Simulation summary

WC gives Ag₂Al₂SSe₃ [C2, no. 5] an effective mass of electrons of 0.16 m₀.
DFT-r2SCAN predicts that RaAg₂SiSe₄ [I222, no. 23] has an effective mass of electrons of 0.22 m₀.
DFT-r2SCAN gives In₃AlGaP₂As₃ [Pm, no. 6] an effective mass of electrons of 0.08 m₀.
DFT-r2SCAN gives RbKOsO₂F₄ [Cm, no. 8] (remark: doubtful) an effective mass of electrons of 4.88 m₀.
rVV10 gives a two-dimensional crystal of tin(II) selenide (SnSe) [P2₁/m, no. 11] (2 layers) (remark: doubtful: the cells may differ in a second way, such as a distortion that only some of them made, so their differences needn't come from the stated change) an effective mass of electrons of 0.15 m₀.
DFT-r2SCAN predicts that HgPb₂Br₄ [C2/m, no. 12] has an effective mass of electrons of 0.27 m₀.
HSE06+D3 predicts that H₂P₂ZrO₆ [P3̄, no. 147] has an effective mass of electrons of 1.02 m₀.
DFT-r2SCAN gives BiScO3 [R3c] an effective mass of electrons of 0.71 m₀.
DFT-PBEsol predicts that Mg2Cd3Se2Te3 [I-4m2] has an effective mass of electrons of 0.11 m₀.
DFT-PBEsol predicts that gamma-caesium lead iodide [Pnma, no. 62] has an effective mass of electrons of 0.47 m₀.
r2SCAN+D3(BJ) gives a two-dimensional crystal of WMo₄S₄Se₆ [Cm, no. 8] (2 layers) an effective mass of electrons of 0.47 m₀.
TASK predicts that Ba2PbZr3O9 [C2] has an effective mass of electrons of 0.68 m₀.
rVV10 predicts that Pb₄Cd₂Se₅Te [P3̄m1, no. 164] (remark: doubtful: the gap is so narrow that the bands may be inverted) has an effective mass of electrons of 0.15 m₀.
HSE06+D3 predicts that a sheet of NbSe2Br2 [C2/m] (2 layers) has an effective mass of electrons of 3.00 m₀.
r2SCAN+rVV10 gives CsScS₂ [P6₃/mmc, no. 194] an effective mass of electrons of 0.55 m₀.
r2SCAN+rVV10 gives TaNb2Se6H3 [Cm] (remark: doubtful) an effective mass of electrons of 0.62 m₀.